Calculated properties

IrAl$_{2}$ in No. 123; DFT-PBE; unit-cell edge length a 4.287 angstrom; c-axis length 2.816 angstrom
ordered Ge$_{0.25}$Si$_{0.75}$ in No. 63; DFT-r2SCAN; unit-cell edge length a 7.765 angstrom; unit cell dimension b 10.97 angstrom; c-axis length 3.886 angstrom; theoretical density 3.148 g/cm^3; mean nearest-neighbour distance 2.361 angstrom; d$_{min}$ (non-H atoms only) 2.350 angstrom
cubic perovskite CsCdF3 in Pm-3m, Ag substituting for Cd, 1 in 7; DFT-PBEsol; unit-cell edge length a 4.458 angstrom; mean dopant-site bond length (CN = 6) 2.240 angstrom; ΔV/V (per-atom volumes) -0.302 %
InBP$_{2}$ in No. 160, substitutional silicon on the phosphorus site ($\mathrm{Si_{P}}$) (4-fold site), 1/14 substitution; DFT-PBE; unit-cell edge length a 3.646 angstrom; c-axis length 19.17 angstrom; mean separation between the doped site and its nearest neighbour (NN) 1.994 angstrom; ΔV/V (per-atom volumes) -0.699 %
Ti2NbN3 in Immm; DFT-PBEsol; unit-cell edge length a 3.007 angstrom; unit cell dimension b 4.270 angstrom; c-axis length 9.077 angstrom; theoretical density 6.574 g/cm^3; mean nearest-neighbour distance 2.106 angstrom; shortest interatomic distance 2.095 angstrom
CrAlO2Cl2 in Pmm2; rev-vdW-DF2; unit-cell edge length a 3.160 angstrom; unit cell dimension b 3.770 angstrom; c-axis length 7.746 angstrom; theoretical density 3.272 g/cm^3; mean nearest-neighbour distance 2.062 angstrom; average interlayer spacing 7.746 angstrom
Ag (silver); DFT-PBE; unit-cell edge length a 4.145 angstrom; theoretical density 10.06 g/cm^3; mean nearest-neighbour distance 2.931 angstrom; Ag–neighbour distance averaged over the 12 closest atoms 2.931 angstrom [expt.: a = 4.079 Å (fcc, X-ray diffraction), density = 10.5 g/cm³ (pure)]
CdSnSeTe in No. 160; DFT-r2SCAN; unit-cell edge length a 4.296 angstrom; c-axis length 20.78 angstrom